DFT results

Compound	Space group	Case	Method	Remark	Result
YMnGa	No. 189	-	r²SCAN	-	volume 20.6 Å³ per atom
CsNa2Mn3As3	No. 129	-	r²SCAN	-	volume 23.5 Å³ per atom
MnCo2RhP2	No. 31	-	PBE	-	highest magnetic moment on any atom 2.92 μB; saturation magnetisation μ_0M_s 0.65 T; magnitude of the spin polarization at the Fermi level 54 %; E(lowest non-FM order) − E(FM) 140 meV per magnetic atom
CoZrF7	No. 63	-	r²SCAN	-	volume 13.9 Å³ per atom
SrCaF4	R-3m	gap: HSE06, wavelength: 589, thickness: 500	r2SCAN with independent particles and HSE06's gap, where absorption reaches 1 per μm	by direct transitions alone, 0.21 eV above the indirect gap	absorption onset (α = 1 μm⁻¹) 9.23 eV
Si3As2P	No. 38	-	r²SCAN	-	volumetric mass density 2.92 g/cc; cohesive energy (E_coh) 3.98 eV atom⁻¹
europium orthotantalate (EuTaO4)	No. 15	-	r2SCAN+rVV10	the magnetic order is undecided	highest magnetic moment on any atom 5.94 μB; saturation magnetisation μ_0M_s 0.93 T; E(lowest non-FM order) − E(FM) 0.0 meV per magnetic atom
Cu2FeTiS4	No. 111	-	r²SCAN	-	highest magnetic moment on any atom 3.24 μB; saturation magnetisation μ_0M_s 0.00 T; E(lowest non-FM order) − E(FM) -27 meV per magnetic atom
Li6SeS2	No. 189	-	PBE	-	calculated smallest valence-to-conduction band separation at the same k-point 3.51 eV
RbMn2CuP2	No. 139	-	r²SCAN	-	highest magnetic moment on any atom 3.92 μB; saturation magnetisation μ_0M_s 0.00 T; E(lowest non-FM order) − E(FM) -445.3 meV per magnetic atom
PdTiS2	R-3m	-	r²SCAN	-	volume 18.3 Å³ per atom
Sr2MnRuO6	P4/mmm	-	r²SCAN	-	highest magnetic moment on any atom 2.82 μB; saturation magnetisation μ_0M_s 0.00 T; magnitude of the spin polarization at the Fermi level 0.0 %; E(lowest non-FM order) − E(FM) -46 meV per magnetic atom
CuCo4S4	No. 111	-	r²SCAN	-	formation enthalpy -0.34 eV atom⁻¹
Y2SnSe5	No. 55	-	r2SCAN+rVV10	-	total magnetic moment per atom 0.00 μB per atom
Ag3W3F22	P4/m	-	r2SCAN+U	-	volumetric mass density 4.06 g/cc
Eu2Ni3Ir	P63/mmc	-	r²SCAN	-	calculated energy gap 0.00 eV
BaTl3InPo3	No. 42	-	HSE06	-	calculated smallest valence-to-conduction band separation at the same k-point 0.65 eV
Mg2BeP2	No. 115	-	LAK	-	volumetric mass density 2.51 g/cc; decomposition energy (negative if stable) 151 meV atom⁻¹
Sc2MnGa6	No. 225	-	PBE	-	calculated energy gap 0.00 eV
Co2(PO4)F	No. 141	-	r²SCAN	-	formation enthalpy -1.97 eV atom⁻¹
AlCrO4H2	No. 164	-	r2SCAN+rVV10	-	volumetric mass density 3.78 g/cc; decomposition energy (negative if stable) 39 meV atom⁻¹; cohesive energy (E_coh) 5.17 eV atom⁻¹
SrCaMnSb2	No. 9	-	r²SCAN	-	volume 30.7 Å³ per atom
ferric oxyhydroxide (FeO(OH))	No. 1	transition: Curie	r2SCAN disordered spins, mean field	-	mean-field Curie temperature from disordered local moments 460 K
Rb2LiP	No. 63	-	LAK	-	volumetric mass density 2.76 g/cc
Al2Si3O8F2	P1	-	r²SCAN	-	volume 11.8 Å³ per atom
Pb2AlOsO6	No. 148	-	r²SCAN	-	volume 11.8 Å³ per atom
RbFeZnAs2	No. 67	-	r2SCAN+rVV10	-	volume 23.1 Å³ per atom
chlorine trifluoride oxide (ClOF3)	No. 11	-	r2SCAN+rVV10	-	formation enthalpy -0.58 eV atom⁻¹
Cu4FeCr3O8	R-3m	-	r2SCAN+U	-	highest magnetic moment on any atom 3.97 μB; saturation magnetisation μ_0M_s 0.26 T; E(lowest non-FM order) − E(FM) -15 meV per magnetic atom
trirutile lithium hexafluorotitanate	-	-	PBE	-	volumetric mass density 2.89 g/cc; decomposition energy (negative if stable) -68 meV atom⁻¹; cohesive energy (E_coh) 4.97 eV atom⁻¹
BaLa4Sb4Se	No. 139	-	r²SCAN	-	volumetric mass density 5.87 g/cc; decomposition energy (negative if stable) 28 meV atom⁻¹; cohesive energy (E_coh) 4.72 eV atom⁻¹; electronic DOS g(E_F) 0.021 per eV per atom
InTiCl3	No. 15	-	r2SCAN+U+rVV10	-	formation enthalpy -1.49 eV atom⁻¹